Calculated properties

Crystal; Space group; System; Theory; Remark; Result
ordered Cs1.5Li1.5As; No. 166; -; MACE-MPA-0 (machine-learned potential); -; "elastic constant C44 9.95 GPa; Poisson's ratio (Hill average) 0.309; longitudinal speed of sound in a polycrystal 2.643 km/s; transverse speed of sound in a polycrystal 1.389 km/s; elastic Debye temperature 141.8 K"
GaAl3N3P; No. 38; -; HISS; -; calculated band gap 0.8 eV
ZrTaSi2Te2; No. 74; -; DFT (LDA); -; density of states within about 0.4 eV of the Fermi level 0.347 states/eV per atom
TiNbAl4; F-43m; on the lattice of LuNbAl4; DFT-HSE06; without LO-TO splitting; highest zone-center phonon frequency 491 cm-1
Fe3Rh; Pm-3m; -; DFT-r2SCAN; not the ground state; formation energy 0.0 eV/atom
ordered Zr0.5Ti0.5GeTe; No. 99; -; rMS-RPBEl; -; volume 20 Å³/atom
ordered Cd0.5Hg0.25Zn0.25S; No. 115; -; Stillinger-Weber (force field); -; bulk modulus 69 GPa
Pd3MgCu2; P-3m1; -; DFT-PBEsol; -; volume 14 Å³/atom